Calculated properties

alpha-quartz O2Si, Hg_Si, charge -1, spin 1/2, about C2 symmetry, nucleus: Hg with 4 O at 1.98 to 2.20 Å, part of the defect and with the most spin by hybrid DFT (HSE06) → net spin on the atom (in its Voronoi cell) 0.233 electrons, net p spin on the atom (in its PAW sphere) 0.005 electrons, net d spin on the atom (in its PAW sphere) 0.205 electrons
the aqueous cleavage of the Si-C bond of SiF3-C(SiH3)3 (a cluster model of SiC or SiCO) by F⁻, 3 further explicit waters, etchant at 1 mol/L, associative path by r2SCAN-D4/SMD//B3LYP-D4 (remark: this method missed its lab check) → Gibbs energy of the reactant complex relative to the separated reactants (25 °C) 35.0 kJ/mol, Gibbs energy of the first intermediate relative to the separated reactants (adduct, 25 °C) -17.9 kJ/mol, Gibbs energy of the second transition state relative to the separated reactants (Si-O forms, 25 °C) -3.3 kJ/mol, Gibbs energy of the second intermediate relative to the separated reactants (adduct, 25 °C) -10.9 kJ/mol, Gibbs energy of the third intermediate relative to the separated reactants (with the bond broken and a new group on the center, 25 °C) 42.5 kJ/mol, Gibbs energy of the fourth transition state relative to the separated reactants (3 H transfers, 25 °C) 42.3 kJ/mol
rutile (O2Ti), Co_Ti, total spin moment of 2 μB in the +1 charge state and 1 μB in the 0 charge state by DD-r2SCAN (remark: one charge is never the lowest (negative U); the same atoms are lower as another defect; depends on the cell's size; such barriers missed their lab check, and real ones can be far lower) → classical capture barrier from the configuration-coordinate curves (electron capture at charge +1) 1.45 eV
single Al adatom at a B-type step on Al(111) with Mn in every other edge site by DFT (PBEsol) (remark: the same calculation in r2SCAN+rVV10 missed its lab check on barriers; the added element's arrangement is assumed) → hopping barrier on the upper terrace 0.003 eV, hopping barrier along the step's foot 0.678 eV, barrier for descending the step by a hop, from its upper edge 0.001 eV, Ehrlich-Schwoebel barrier by a hop (descent saddle less terrace saddle) -0.089 eV, barrier for descending the step by exchange, from its upper edge 0.001 eV, Ehrlich-Schwoebel barrier by exchange (descent saddle less terrace saddle) -0.089 eV
Si2Cl6* → 2SiCl3* step on Si-terminated CoSi2(111) + 5.4 Co/nm², supercell area of 1.12 nm² by harmonic transition-state theory on r2SCAN+rVV10//rev-vdW-DF2 (remark: the same calculation in rev-vdW-DF2 missed its lab check on clean surfaces' barriers; may include the slab's own magnetism; the path may rise further; only an estimate, as no saddle converged; may be too fast, as any rise to the separated fragments isn't counted) → log10 of the forward rate constant in s⁻¹ (200 °C) 11.5, log10 of the forward rate constant in s⁻¹ (300 °C) 11.7, log10 of the forward rate constant in s⁻¹ (400 °C) 11.8, log10 of the reaction probability per collision from the gas (300 °C) 0.0
the aqueous oxidation of the Si-Si bond of SiHF2-SiH3 (a cluster model of silicon) by H2SO5, 3 further explicit waters, etchant at 1 mol/L, its parts already together, multistep oxidation by LC-ωPBE-D3(BJ)/SMD//B3LYP-D4 (remark: this method missed its lab check; the change with temperature is unreliable) → log10 of the Eyring rate per bond in s⁻¹ (80 °C, 1 mol/L of preassociated etchant) -1.0, log10 of the Eyring rate per bond in s⁻¹ (130 °C, 1 mol/L of preassociated etchant) -0.5
oxygen vacancy (V_O) in the vicinity of the β-Ga2O3(-201)/amorphous SiO2 interface, 6.1 Å into the β-Ga2O3 from interface 1, total charge 0, reaction: the O vacancy + H2 → 2 H on its cations by DFT (r2SCAN) (remark: one path at one site in one model; the H2 is bound to the site; the start is hardly a minimum; only H's modes are counted, with one too many at the saddle; not checked against measurements) → zero-point correction to the forward barrier (with hydrogen) -0.030 eV, zero-point correction to the forward barrier (with deuterium) -0.021 eV, zero-point correction to the reverse barrier (with hydrogen) -0.026 eV, zero-point correction to the reverse barrier (with deuterium) -0.019 eV, zero-point correction to the reaction energy (with hydrogen) -0.004 eV, zero-point correction to the reaction energy (with deuterium) -0.003 eV
reaction Al(iPr-amd)I* → Al(iPr-amd)* + I* on Al-terminated Ni2Al3(10-11), iPr-amd: N,N'-diisopropylacetamidinate by harmonic transition-state theory on optB88-vdW//rev-vdW-DF2 (remark: the same calculation in rev-vdW-DF2 missed its lab check on barriers) → log10 of the forward rate constant in s⁻¹ (200 °C) 9.7, log10 of the forward rate constant in s⁻¹ (300 °C) 10.8, log10 of the forward rate constant in s⁻¹ (400 °C) 11.5, log10 of the backward rate constant in s⁻¹ (300 °C, per site at unit coverages) 10.2
restructured a-Si3N4 with NH2 and NH, one impact of a neutral 5 eV O atom, impacting along the normal, in-plane distances 1.12 Å from N (4.2 Å below the top) and 0.41 Å from Si (5.2 Å below the top), at 0 K, when the force on the projectile peaks by r2SCAN molecular dynamics (remark: the total energy wasn't well conserved; one trajectory, not a mean; a learned potential made the glass) → kinetic energy of the projectile 2.53 eV
the aqueous cleavage of the Si-O bond of Si(OH)3-OSi(OSiH3)3 (a cluster model of SiO2) by acid hydrolysis with H3O⁺, 3 further explicit waters, etchant at 1 mol/L, associative path by ωB97M-V/C-PCM//B3LYP-D4 (remark: this method missed its lab check; probably too high, as the hydronium must stay beside the bond) → Gibbs energy barrier at 25 °C (largest rise from the reactants or any minimum reached first) 89.2 kJ/mol, log10 of the Eyring rate per bond in s⁻¹ (25 °C, 1 mol/L of etchant) -2.8
additional Cl atom in a-W2C, in one cell, at the highest saddle of the easiest endless path, with nearby atoms W 2.28, W 2.35, W 2.35, W 2.40, C 2.41, C 2.48, W 2.88 Å away, without zero-point energy by PBEsol on rescaled r2SCAN geometries (remark: not checked against measurements; a site's energy may be too low, if the glass itself settled; a most stable site has a host atom moved to another place, and a lower one may have been missed; for H in metallic glasses such barriers are mostly above the measured ones; a learned potential made the glass) → activation energy of diffusion 3.78 eV
CaF2 [Fm-3m], La on Ca's site next to interstitial H, charge 0, atom: F with 3 Ca at 2.26 to 2.39 Å and 1 La at 2.40 Å, 2.4 Å from the defect by DFT (r2SCAN) → Bader charge of F (ground state) -0.83 e, change in the Bader charge of F (from the perfect crystal) 0.02 e
HfF4(100), reaction Hf(NH2)2* + 2 F* → Hf vacancy + HfF2(NH2)2(g) at a top Hf atom (originally bonded to 6 F), 1.52 nm² cell by HSE06-D3(BJ)//r2SCAN+rVV10 (remark: not checked against measurements) → desorption energy of the etch product 4.04 eV
amorphous indium-gallium oxide (1:5 In:Ga), Ga atom (bonded to 5 O at 1.82 to 2.15 Å), no defects, quench #4 by LAK on r2SCAN geometries (remark: such values missed their lab check; a learned potential made the glass) → quadrupole coupling C_Q of ⁷¹Ga -25.6 MHz
TiSi2 [P6222], C40 structure, in tension along [0001], other stresses relaxed by DFT (r2SCAN) → transverse strain (perpendicular to the load and to [2-1-10], at 1% tensile strain) -0.1 %, transverse strain (perpendicular to the load and to [2-1-10], at 2.5% tensile strain) -0.2 %, transverse strain (perpendicular to the load and to [2-1-10], at 5% tensile strain) -0.4 %, transverse strain (perpendicular to the load and to [2-1-10], at 7.5% tensile strain) -0.5 %, transverse strain (perpendicular to the load and to [2-1-10], at 10% tensile strain) -0.7 %
4H-SiC [P63mc], C on Si's site next to P on Si's site, 4H polytype, charge 0, spin 1/2, on the quasi-cubic site of Si and the quasi-cubic site of Si, about C1 symmetry, nucleus: C with 1 P at 1.71 Å and 2 Si at 1.82 to 1.83 Å, 2.64 Å from the atom with the most spin by hybrid DFT (HSE06) (remark: this charge is never the stable one) → principal ¹³C hyperfine value (smallest in size) 38.5 MHz, principal ¹³C hyperfine value (middle in size) 38.7 MHz, principal ¹³C hyperfine value (largest in size) 49.1 MHz, core-polarization part of the isotropic ¹³C hyperfine coupling -2.53 MHz
Si [Fd-3m], interstitial Be at the perfect screw dislocation, Burgers vector 1/2⟨110⟩, line along ⟨110⟩, core structure: glide set, reconstructed with a double period, one defect per 15.4 Å of line by HSE06 on r2SCAN geometries (remark: not checked against measurements) → most stable charge state (at the core, Fermi level at mid-gap) 0.00 e, most stable charge state (in the bulk, Fermi level at mid-gap) 1 e, transition level above the bulk valence band (+1/0, at the core) 0.42 eV, transition level above the bulk valence band (+2/+1, in the bulk) 0.42 eV, transition level above the bulk valence band (+1/0, in the bulk) 0.89 eV
polar orthorhombic (Pca21) Hf0.5Zr0.5O2 with N on 3.12% of the anion sites and compensating vacancies on 1.56% of the O sites, clamped to the polar phase's (001) plane at 0% biaxial strain, in its own lowest orientation, one quasi-random Hf16Zr16O61N2 cell by DFT (PBEsol) (remark: not checked against measurements) → energy relative to the polar Pca21 film 0.0 meV per formula unit
CuAl2 [I4/mcm], free-standing 1.12 nm thick (101) film, 18 atomic layers, both faces Al-terminated and cut 0.34 Å above the next Cu layer, with 4.3 H atoms/nm² adsorbed in an ordered layer on the top face, 300 K, current along [1-1-1], by projection on atomic spheres by DFT (r2SCAN) → share of the ballistic conductance (on the adsorbed H) 0.5 %, share of the ballistic conductance (layer 1 from the top, Al) 2.4 %, share of the ballistic conductance (layer 2 from the top, Cu) 7.3 %, share of the ballistic conductance (layer 3 from the top, Al) 4.0 %, share of the ballistic conductance (layer 4 from the top, Al) 3.5 %, share of the ballistic conductance (layer 5 from the top, Cu) 8.7 %
clean Ru(0001), band of the antisymmetric Ru-C stretch of C bonded to two C and four Ru (mixed with the antisymmetric Ru-C stretch of CH bonded to two C and two Ru; one mode per cell) at the reacting site after the step RuCp2 → C10H9Ru* + H* (RuCp2 dissociates at a C-H bond of a ring), 1.0 nm² surface cell by DFT (PBEsol) (remark: such values missed their lab check in r2SCAN+rVV10; the product may have lower forms) → harmonic wavenumber 470 cm-1
GaN, nearest-neighbor Li_i–Li_Ga pair, charge +1, spin 1, about Cs symmetry, nucleus: Ga with 4 N at 1.91 to 1.98 Å and 1 Li at 2.63 Å, 1.98 Å from the atom with the most spin, mean of 2 alike by PBEsol on HSE06 geometries (remark: the isotropic part lacks core polarization) → isotropic ⁶⁹Ga hyperfine coupling a -32.0 MHz, axial ⁶⁹Ga hyperfine coupling b (A∥ = a + 2b) 1.02 MHz
FLi [Fm-3m], cleavage along the (211) plane, separated between two adjacent mixed Li–F layers, originally 0.81 Å apart by DFT (r2SCAN) (remark: not checked against measurements; the clean faces are a reconstruction, which may need heat to form) → relaxed work of separation (both faces together, in the 1×1 cell) 2.09 J/m²
Ge(100)-(2×1) where each dimer bears one OH on one atom and one H on the other, the OH all on the same side of the row, recoil ejection of GeH from the surface, whole GeH group kicked along the outward surface normal, 3 Ge–Ge bonds to the surface, group's Ge atom 2.12 Å below the topmost atom, 1.28 nm² cell, 0 K by PBEsol on r2SCAN geometries (remark: the same calculation in r2SCAN missed its lab check on differences between elements' cohesive energies) → frozen-atom removal energy (to take neutral GeH far away with every atom frozen) 5.56 eV
a bilayer of GaSe-type Ga2SSe (Se-Ga-Ga-S from the bottom) on PtSe2 in AbC CbbC stacking, sites lettered from the bottom, anions in capitals, strained to a common lattice by rev-vdW-DF2 (remark: not checked against measurements) → electrostatic potential step (vacuum above minus below) -174.0 mV
gaseous SiF3(dmae), name: (2-dimethylaminoethoxy)trifluorosilane by binary-encounter-Bethe (BEB) theory on Hartree-Fock orbitals with an ωB97M-V threshold (remark: this method missed its lab check) → peak total electron-impact ionization cross section 17.3 Å²
SrHfO3 (perovskite, 8 f.u.) with 1 In-for-Hf and 1 Ta-for-Hf substitutions, most stable configuration found, fully relaxed, P-1 symmetry, pseudocubic a ≤ b ≤ c by DFT (PBEsol) (remark: not checked against measurements) → lattice constant a 4.058 Å, lattice constant b 4.066 Å, lattice constant c 4.078 Å, volume per formula unit 67.31 Å³, mean bond angle at the anions that join octahedra 156.5 degrees, largest deviation of a cell angle from 90° 0.4 degrees
cassiterite (O2Sn), Li_i, defect charge of +1 by hybrid DFT (HSE06) → distance from Li to O (the 4 nearest O) 1.85 Å, stretching force constant between Li and O (the 4 nearest O) 3.7 eV/Å², distance from Li to Sn (the 4 nearest Sn) 2.63 Å, stretching force constant between Li and Sn (the 4 nearest Sn) 3.6 eV/Å²
Mo/a-Al2O3/Mo junction with (110)-oriented electrodes, Al atom (bonded to 4 O at 1.83 to 2.01 Å and 2 Mo at 2.80 to 3.14 Å; 2.4 Å into the amorphous Al2O3 from the electrode's outer plane) in a stack by LAK ΔSCF on r2SCAN geometries (remark: atoms' shifts narrowly missed their lab check; one small model of the interface; the stack has a lower, rebuilt form; the oxide's binding energies are probably too high) → core-level Al 2p binding energy (from the Fermi level, calibrated to one measured line) 74.16 eV
reaction 5 MoH2Cp2(g) + 6 SiH3Cl(g) → Mo5Si3(s) + 10 CpH(g) + 3 SiCl2(g) + 9 H2(g) by r2SCAN+rVV10//rev-vdW-DF2 (remark: this method missed its lab check, putting depositions too far uphill) → electronic reaction energy 2.92 eV, reaction free energy with each gas at 1 bar (200 °C) -4.71 eV, reaction free energy with each gas at 1 bar (300 °C) -6.29 eV, reaction free energy with each gas at 1 bar (400 °C) -7.84 eV
initially bare InP(110), after adsorbing 10.9 Br per nm², removal of one surface atom as InBr2(g), 1.47 nm² cell by r2SCAN+rVV10 (remark: not checked against measurements; a rebuilt layer, which a real surface needn't reach; an upper bound) → removal energy (at the easiest site found, with any ligands taken from the surface) 2.75 eV
cubic O3Y2 [Ia-3], nearest-neighbor V_O–Hf_Y pair, charge +1, on the Y site with 6 O at 2.25 to 2.33 Å, atom: Hf with 5 O at 2.07 to 2.19 Å, part of the defect by HSE06 ΔSCF on r2SCAN geometries (remark: such values missed their lab check, which had only other elements; the frozen core may make Hf's shifts 10 to 20% too large) → core-level Hf 4f binding-energy shift (relative to Hf on Y's site at charge +1) -0.75 eV
wurtzite AlN [P63mc], Ca on Al's site next to Si on Al's site, charge 0 by DFT (r2SCAN) (remark: such values missed their lab check, which had only other elements) → initial-state Al 2p binding-energy shift from the perfect crystal (one atom 2.6 Å from the defect's centre) 0.07 eV, initial-state Al 2p binding-energy shift from the perfect crystal (one atom 4.0 Å from the defect's centre) 0.25 eV, initial-state Al 2p binding-energy shift from the perfect crystal (one atom 4.1 Å from the defect's centre, the lower in value of 2 sorts there) -0.29 eV, initial-state Al 2p binding-energy shift from the perfect crystal (mean over 2 atoms 4.1 Å from the defect's centre, the higher in value of 2 sorts there) 0.29 eV, initial-state Al 2p binding-energy shift from the perfect crystal (one atom 4.2 Å from the defect's centre) -0.33 eV, initial-state Al 2p binding-energy shift from the perfect crystal (one atom 4.7 Å from the defect's centre) 0.11 eV